Calculated properties

With r2SCAN+rVV10//rev-vdW-DF2, we obtain for (CH3)2NNH2 on the (110) surface of molybdenum precovered with 2.9 (CH3)3CN species per nm² (1.75 nm² cell) (remark: the same calculation in rev-vdW-DF2 missed its lab check on clean surfaces) an adsorption energy E_ads (negative = bound) of -0.64 eV.
Calculations on N2 adsorbed on Ru(0001) precovered with 1.3 hfac per nm² (1.59 nm² cell, hfac: hexafluoroacetylacetonate) with rev-vdW-DF2 (remark: this method missed its lab check on clean surfaces) yield an adsorption energy E_ads (negative = bound) of -0.79 eV.